Q: What does DFT-r2SCAN give for K8CaSe9 [Cm] (far pair)?
A: The a-axis lattice constant is 15.16 Å, the length of lattice vector b is 15.16 Å, the unit cell dimension c is 10.68 Å and the d$_{min}$(Ca–Ca) is 6.191 Å.

Q: What does r2SCAN+rVV10 give for Mn12SiGe3 [Pm-3m] (remark: doubtful: the cells may be in different spin or electronic states, so their differences needn't come from the stated change)?
A: The average volume per atom is 12.6 Å³/atom.

Task: estimate the DFT-PBEsol result for Sb substituting for P (site 5 of 6) in TaNb3AsP3 [Cm] (1 in 12) (remark: doubtful: it relaxed to a cell whose proportions differ from the given one's by over 8%).
Answer: ΔE$_{sub}$ 2.56 eV

Q: What does DFT-HSE06 give for Au replacing Pd in PdTa$_3$ [Pm$\bar{3}$n, cubic] (1 in 8)?
A: The ΔE$_{sub}$ is 0.71 eV.